Simulation summary

At the PBEsol level, S substituting for N in Al4NPAs2 (space group Pmm2) (1 in 4) shows a density of states within about 0.4 eV of the Fermi energy of 0.090 states/eV per atom.
According to HISS, B11 TiAg (space group P4/nmm) has a density of states within about 0.4 eV of the Fermi energy of 0.281 states/eV per atom.
According to PBEsol, Ni substituting for Cu in TaPtCu4 (space group F-43m) (6.25% Ni) (remark: doubtful: the average over energy may be far from the value at the Fermi level itself, and can even change the other way) has a density of states within about 0.4 eV of the Fermi energy of 0.469 states/eV per atom.
At the r2SCAN level, a neutral gold-on-palladium antisite in Zr-Pd-Au compound Zr$_4$PdAu (space group P4/mmm) (24 atoms/cell) shows a density of states within about 0.4 eV of the Fermi energy of 0.613 states/eV per atom.